DFT results

Calculations on AgPdO2 (Pmna) with r2SCAN meta-GGA yield a minimum Pd–O interatomic distance of 2.02 Å and a minimum Ag–O interatomic distance of 2.15 Å.
Calculations on V2Nb3B6 (#65) with r2SCAN meta-GGA yield a B–B nearest-neighbor distance of 1.81 Å, a minimum V–B interatomic distance of 2.30 Å and a minimum Nb–B interatomic distance of 2.36 Å.
With r2SCAN meta-GGA, we obtain for EuRaSi4N7 (#186) a minimum Si–N interatomic distance of 1.71 Å, a minimum Eu–N interatomic distance of 2.37 Å and a minimum Ra–N interatomic distance of 3.03 Å.
Calculations on Sn2Ni3Y (#189) with r2SCAN meta-GGA yield a minimum Ni–Sn interatomic distance of 2.47 Å and a minimum Y–Ni interatomic distance of 3.00 Å.
Calculations on Ni7InP2 (I4/mmm) with r2SCAN meta-GGA yield a minimum Ni–P interatomic distance of 2.20 Å and a minimum Ni–In interatomic distance of 2.59 Å.
Calculations on CdGaAlSe4 (I-4) with r2SCAN+rVV10 yield a minimum Al–Se interatomic distance of 2.40 Å, a minimum Ga–Se interatomic distance of 2.41 Å and a minimum Cd–Se interatomic distance of 2.65 Å.
Calculations on BiRhY2 (#11) with r2SCAN+rVV10 yield a minimum Y–Rh interatomic distance of 2.84 Å and a minimum Rh–Bi interatomic distance of 2.96 Å.
Calculations on LaAgLi2I6 (#146) with r2SCAN+rVV10 yield a minimum Li–I interatomic distance of 2.92 Å, a minimum Ag–I interatomic distance of 3.00 Å and a minimum La–I interatomic distance of 3.14 Å.
Calculations on Ta4GaTe6Se2 (#44) with r2SCAN+rVV10 yield a minimum Ta–Se interatomic distance of 2.51 Å, a minimum Ga–Te interatomic distance of 2.60 Å and a minimum Ta–Te interatomic distance of 2.72 Å.
Calculations on YTeO6N (#64) with r2SCAN+rVV10 yield a minimum N–O interatomic distance of 1.21 Å, a minimum Te–O interatomic distance of 1.90 Å and a minimum Y–O interatomic distance of 2.27 Å.
With r2SCAN meta-GGA, we obtain for ZrCo4Al8 (I4/mmm) a minimum Co–Al interatomic distance of 2.45 Å and a minimum Zr–Al interatomic distance of 2.82 Å.
Calculations on SnCuBaSb (#63) with r2SCAN+rVV10 yield a minimum Cu–Sb interatomic distance of 2.61 Å, a minimum Cu–Sn interatomic distance of 2.71 Å and a minimum Ba–Sb interatomic distance of 3.58 Å.
With r2SCAN meta-GGA, we obtain for Mn2CoS4 (#12) a minimum Co–S interatomic distance of 2.35 Å and a minimum Mn–S interatomic distance of 2.39 Å.
Calculations on Ni5Fe4 (#139) with r2SCAN meta-GGA yield a minimum Fe–Ni interatomic distance of 2.46 Å.
With r2SCAN meta-GGA, we obtain for NiPtCu (P4/nmm) a Ni–Ni nearest-neighbor distance of 2.42 Å, a Cu–Cu nearest-neighbor distance of 2.49 Å and a minimum Ni–Pt interatomic distance of 2.61 Å.
Calculations on Co3V2Si (#194) with r2SCAN meta-GGA yield a Co–Co nearest-neighbor distance of 2.27 Å, a minimum Co–Si interatomic distance of 2.30 Å and a minimum V–Co interatomic distance of 2.63 Å.
With r2SCAN meta-GGA, we obtain for BiInNb6 (#200) a Nb–Nb nearest-neighbor distance of 2.66 Å, a minimum Nb–Bi interatomic distance of 2.98 Å and a minimum Nb–In interatomic distance of 2.98 Å.
Calculations on BiRbTeSe (#160) with r2SCAN+rVV10 yield a minimum Bi–Se interatomic distance of 3.00 Å, a minimum Bi–Te interatomic distance of 3.12 Å and a minimum Rb–Se interatomic distance of 3.45 Å.
Calculations on LaNiPtAl2 (P4/nmm) with r2SCAN meta-GGA yield a minimum Ni–Al interatomic distance of 2.42 Å, a minimum Pt–Al interatomic distance of 2.53 Å and a minimum La–Ni interatomic distance of 3.19 Å.
With r2SCAN meta-GGA, we obtain for alpha-K2CO3 a minimum C–O interatomic distance of 1.29 Å and a minimum K–O interatomic distance of 2.65 Å.
With r2SCAN meta-GGA, we obtain for RhTcLaSi2 (#119) a minimum Rh–Si interatomic distance of 2.40 Å, a minimum Tc–Si interatomic distance of 2.40 Å and a minimum La–Tc interatomic distance of 3.28 Å.
With r2SCAN meta-GGA, we obtain for Ga2AuPd8 (#12) a minimum Pd–Ga interatomic distance of 2.51 Å and a minimum Pd–Au interatomic distance of 2.67 Å.
With r2SCAN meta-GGA, we obtain for Y3La (#166) an Y–Y nearest-neighbor distance of 3.63 Å and a minimum La–Y interatomic distance of 3.65 Å.
With r2SCAN meta-GGA, we obtain for CsRbNbF6 (P-31c) a minimum Nb–F interatomic distance of 1.99 Å, a minimum Rb–F interatomic distance of 2.85 Å and a minimum Cs–F interatomic distance of 2.96 Å.